Calculated properties

tetragonal OsScO4 (space group No. 109) | r2SCAN | average volume per atom: 11.4 Å3/atom
tetragonal VTiN2 (space group No. 141), double counting: fixed, bands: pbesol, kelvin: 600 | PBEsol+DMFT at 600 K with a fixed double counting | relative DMFT spectral weight of the magnetic ions at the poorer gap edge (taken as 0 for no gap or a gap set by a wide band): 0.00 %
monoclinic GaTi2Si (space group No. 4) | r2SCAN | net magnetization: 0.00 μ_B/atom
CrRhAs (space group P-62m) | r2SCAN | net magnetization: 0.00 μ_B/atom
CuSc2O3(TeO3) (space group Pca21) | r²SCAN+rVV10 | average volume per atom: 12.3 Å3/atom
orthorhombic Ti2CuSbO6 (space group No. 61) | r²SCAN+rVV10 | calculated E_gap: 0.94 eV
monoclinic Pd13Ni3Te2 (space group No. 12) | PBEsol | bulk modulus B: 184 GPa
La5Mn3N8 (space group P4/mmm) | r2SCAN | enthalpy of formation: -1.18 eV/atom